r²SCANh, of the electrons alone, at long wavelengths predicts that beta-Bi2O3 has a n_max − n_min of 0.020 and a refractive index of 2.315. In experiments on Bi2O3 (α (bismite), P21/c), the refractive index is 2.42 (at 589 nm).
r²SCAN0, of the electrons alone, at long wavelengths predicts that rhombohedral HgSiO3 (R-3, No. 148) has a n_max − n_min of 0.004 and a refractive index of 1.632.